Computed values

cubic NaF (space group F-43m) / r²SCAN / net magnetic moment 0.00 μB/atom
orthorhombic HoNiGa4(0 1 0) (space group Cmcm), spin polarization neglected / r²SCAN / surface energy 1.18 J/m2
CsCl-type ScRu(2 1 1) / r²SCAN / work function 3.71 eV
monazite LaCrO4 / r2SCAN+rVV10 / formation energy -2.89 eV/atom